DFT results

Task: estimate the r2SCAN+rVV10 result for hydroxylated monoclinic ZrO2(-111) with 2.3 terminal OH, 2.3 bridging OH and 2.3 H2O per nm², with AlCl3 adsorbed (molecular adsorbate, areal density 0.75 nm⁻²) (remark: distant slab atoms move, so it may depend on the cell's size; a bond of the surface opens).
Answer: shortest Cl_ads–Zr_surf bond distance 2.71 Å, shortest Al_ads–O_surf bond distance 1.83 Å, shortest hydrogen bond donated by surface O-H groups, H···Cl distance 2.35 Å and largest change in Al–Cl bond distance upon adsorption 0.217 Å